tetragonal BST50 (P4/mmm, tetragonal), shear strain of +2.25% between the [110] and [001] directions / rigid-ion Morse (force field) / elastic strain energy 2.489 meV/atom / shear stress σs 2.847 GPa
cubic CsRbTeI₆ (F-43m, cubic), uniaxially strained by +1.5% along [001] / DFT-PBE / elastic strain energy 0.238 meV/atom / applied uniaxial stress (σ > 0 for tension) 0.116 GPa
trigonal Cd₅ZnS₆ (P3m1, trigonal), (0001) in-plane biaxial strain of -0.5% / CHGNet 0.3.0 (machine-learned potential) / elastic strain energy 0.261 meV/atom / avg. in-plane stress (+ = tension) -0.306 GPa
hexagonal K₁₀N₃I (P-6m2, hexagonal), uniaxial ε_[0001] = +3.6%, ε⊥ = 0 / revPBE / elastic strain energy 3.417 meV/atom / applied uniaxial stress (σ > 0 for tension) 0.754 GPa
FeOCl-type zirconium nitride bromide, biaxially strained by +1.6% in the (001) plane, cell otherwise fixed / PBE+D3(BJ) / elastic strain energy 6.502 meV/atom / avg. in-plane stress (+ = tension) 3.075 GPa
cubic perovskite barium zirconate, (111) in-plane biaxial strain of -1% / MACE-MPA-0 (machine-learned potential) / elastic strain energy 2.654 meV/atom / avg. in-plane stress (+ = tension) -2.786 GPa
Cd2AlNbS6 (R3), +1.5% biaxial strain in the (11-20) plane, other dimensions held / MACE-MPA-0 (machine-learned potential) / elastic strain energy 3.592 meV/atom / avg. in-plane stress (+ = tension) 1.697 GPa
NaInI2O6 (Pc), -1.5% biaxial strain in the (001) plane / DFT-PBEsol / elastic strain energy 2.437 meV/atom / avg. in-plane stress (+ = tension) -1.088 GPa
WO3 (Pm-3m), -1.5% uniaxial strain along [111] / DFT-PBE / elastic strain energy 1.854 meV/atom / applied uniaxial stress (σ > 0 for tension) -2.809 GPa
tetragonal Sr₂RuSnO₆ (I4/m, tetragonal), uniaxially strained by -0.5% along [001] / MACE-MPA-0 (machine-learned potential) / elastic strain energy 0.190 meV/atom / applied uniaxial stress (σ > 0 for tension) -0.914 GPa
monoclinic ordered Bi₂Se₁.₅Te₁.₅ (Pm, monoclinic), (001) in-plane biaxial strain of +1% / PBE+D3(BJ) / elastic strain energy 1.177 meV/atom / avg. in-plane stress (+ = tension) 0.612 GPa
cuprite cuprous oxide, uniaxial ε_[111] = +3%, ε⊥ = 0 / DFT-PBE / elastic strain energy 3.838 meV/atom / applied uniaxial stress (σ > 0 for tension) 3.214 GPa